Computed values

At the r2SCAN+rVV10//rev-vdW-DF2 level, the reaction NBN* → BN* + N* on Ru(10-15) (remark: the same calculation in rev-vdW-DF2 missed its lab check; the barrier may be too low, as DFT didn't follow the whole path) shows an E_a from the adsorbed reactant of 1.17 eV.

According to optB88-vdW//rev-vdW-DF2, the reaction CH2CH* → C2H2* + H* on Rh(211) (remark: the same calculation in rev-vdW-DF2 missed its lab check) has an E_a from the adsorbed reactant of 0.54 eV.

At the RPBE//rev-vdW-DF2 level, formation of cyclo[C(CC)CCH(O)CCHCH]* and H* from cyclo[C(CC)CCH(O)CHCHCH]* on the Mo(111) facet shows an E_a from the adsorbed reactant of 1.63 eV.